r2SCAN-D4//ωB97X-D3(BJ) gives the gas-phase dissociative ionization e⁻ + InMe2(NCO) → InMe(NCO) + CH3⁺ + 2 e⁻ (remark: not checked against measurements) a thermochemical threshold energy at 0 K of 12.53 eV.
ωB97M-V//ωB97X-D3(BJ) predicts that the gas-phase dissociative electron attachment e⁻ + TaO(OMe) → Ta(OMe) + O⁻ (remark: not checked against measurements; spin-contaminated) has a thermochemical threshold energy at 0 K of 6.53 eV.
r2SCAN-D4//ωB97X-D3(BJ) predicts that the gas-phase dissociative ionization e⁻ + CClI3 → CI3 + Cl⁺ + 2 e⁻ has a thermochemical threshold energy at 0 K of 15.63 eV.
ωB97M-V//ωB97X-D3(BJ) predicts that the gas-phase dissociative electron attachment e⁻ + TaCl5(NMe3) → TaCl4(NMe3) + Cl⁻ (remark: not checked against measurements) has a thermochemical threshold energy at 0 K of -0.22 eV.
ωB97M-V//ωB97X-D3(BJ) predicts that the gas-phase dissociative ionization e⁻ + Ge(tBu)Cl3 → GeCl3 + tBu⁺ + 2 e⁻ (remark: not checked against measurements) has a thermochemical threshold energy at 0 K of 9.73 eV.
r2SCAN-D4//ωB97X-D3(BJ) gives dissociative electron capture by gaseous GeCl2Br to give GeClBr + Cl⁻ (remark: not checked against measurements) a thermochemical threshold energy at 0 K of -1.40 eV.
PBE0-D3(BJ)//ωB97X-D3(BJ) predicts that the gas-phase dissociative ionization e⁻ + Ru(Me-amd)2(CO) → Ru(Me-amd)2 + CO⁺ + 2 e⁻ (Me-amd: N,N'-dimethylacetamidinato) (remark: not checked against measurements) has a thermochemical threshold energy at 0 K of 15.86 eV.
r2SCAN-D4//ωB97X-D3(BJ) gives the gas-phase dissociative ionization e⁻ + MoO2(OMe)2 → MoO(OMe)2⁺ + O + 2 e⁻ (remark: not checked against measurements) a thermochemical threshold energy at 0 K of 13.88 eV.
PBE0-D3(BJ)//ωB97X-D3(BJ) predicts that the gas-phase dissociative electron attachment e⁻ + Ge(CH2SiMe3)Cl3 → Ge(CH2SiMe3)Cl2⁻ + Cl (remark: not checked against measurements) has a thermochemical threshold energy at 0 K of 1.14 eV.
ωB97M-V//ωB97X-D3(BJ) predicts that the gas-phase ion-pair formation e⁻ + SnEt4 → SnEt3⁺ + C2H5⁻ + e⁻ (remark: not checked against measurements) has a thermochemical threshold energy at 0 K of 9.12 eV.
r2SCAN-D4//ωB97X-D3(BJ) gives the gas-phase ion-pair dissociation e⁻ + PdOCl → PdCl⁺ + O⁻ + e⁻ (remark: not checked against measurements) a thermochemical threshold energy at 0 K of 11.30 eV.
ωB97M-V//ωB97X-D3(BJ) predicts that the gas-phase dissociative ionization e⁻ + In(dmp) → In + dmp⁺ (rearranged) + 2 e⁻ (dmp: 3-dimethylaminopropyl) (remark: not checked against measurements) has a thermochemical threshold energy at 0 K of 7.40 eV.
B2GP-PLYP-D3(BJ)//ωB97X-D3(BJ) predicts that the gas-phase dissociative electron attachment e⁻ + Ga(NHMe)3 → Ga(NHMe)2⁻ + NHMe (remark: not checked against measurements) has a thermochemical threshold energy at 0 K of 2.03 eV.
B2GP-PLYP-D3(BJ)//ωB97X-D3(BJ) gives the gas-phase dissociative ionization e⁻ + InCl2(NMe3) → InCl(NMe3) + Cl⁺ + 2 e⁻ (remark: not checked against measurements) a thermochemical threshold energy at 0 K of 15.19 eV.
CCSD(T)//ωB97X-D3(BJ) predicts that dissociative electron capture by gaseous SiFClI to give SiClI + F⁻ (remark: not checked against measurements) has a thermochemical threshold energy at 0 K of 1.33 eV.
B2GP-PLYP-D3(BJ)//ωB97X-D3(BJ) predicts that the gas-phase dissociative electron attachment e⁻ + GaMe2(iBu) → GaMe(iBu) + CH3⁻ (remark: not checked against measurements) has a thermochemical threshold energy at 0 K of 3.22 eV.
B2GP-PLYP-D3(BJ)//ωB97X-D3(BJ) predicts that dissociative electron capture by gaseous SiHF2 to give SiF2 + H⁻ (remark: not checked against measurements) has a thermochemical threshold energy at 0 K of 1.24 eV.
r2SCAN-D4//ωB97X-D3(BJ) predicts that the gas-phase dissociative ionization e⁻ + Al(iPr)3 → Al(iPr)2 + iPr⁺ + 2 e⁻ (remark: not checked against measurements) has a thermochemical threshold energy at 0 K of 10.10 eV.
B2GP-PLYP-D3(BJ)//ωB97X-D3(BJ) gives dissociative electron ionisation of isolated PH(SiH3) to P(SiH3)⁺ + H + 2e⁻ (cation rearranged) (remark: not checked against measurements) a thermochemical threshold energy at 0 K of 11.15 eV.
CCSD(T)//ωB97X-D3(BJ) predicts that the gas-phase dissociative electron attachment e⁻ + InH(OMe)2 → InH(OMe) + OCH3⁻ (remark: not checked against measurements) has a thermochemical threshold energy at 0 K of 1.69 eV.
r2SCAN-D4//ωB97X-D3(BJ) predicts that the gas-phase ion-pair formation e⁻ + Si(iBu)Cl2 → SiCl2⁻ + iBu⁺ (rearranged) + e⁻ (remark: not checked against measurements) has a thermochemical threshold energy at 0 K of 7.15 eV.
r2SCAN-D4//ωB97X-D3(BJ) gives the gas-phase dissociative electron attachment e⁻ + Co(SiCl3)(CO)4 → Co(CO)4 + SiCl3⁻ (remark: not checked against measurements; the double hybrid and the other functionals disagree) a thermochemical threshold energy at 0 K of -0.10 eV.
r2SCAN-D4//ωB97X-D3(BJ) gives the electron-impact fragmentation of SnH3(NH2) gas into the positive ion SnH3⁺ and the negative ion NH2⁻ (remark: not checked against measurements) a thermochemical threshold energy at 0 K of 10.12 eV.
r2SCAN-D4//ωB97X-D3(BJ) gives the gas-phase dissociative electron attachment e⁻ + ReMe3 → ReMe2 + CH3⁻ (remark: not checked against measurements) a thermochemical threshold energy at 0 K of 2.92 eV.